Calculated properties

With optB88-vdW//r²SCAN+rVV10, we obtain for the reaction [CHO2]* + MoO2Cl2 → Cl* + [CHO2]MoO2Cl at a full inhibitor layer of HCOOH (bound by HCOOH + OH* → CHO2* + H2O; 4.1 per nm²), less one molecule per cell, on a-SiO2 with a surface OH coverage of 4.1 per nm² (1.45 nm² cell) (remark: not checked against measurements; one patch of a glass that a learned potential made; the slab has a lower form) a saddle-point energy relative to the isolated reactants of 0.58 eV, a ΔE‡ (from the adsorbed state) of 1.65 eV, a reaction energy from the separated reactants to the adsorbed products of -0.28 eV and an energy of the separated products relative to the separated reactants of 0.45 eV.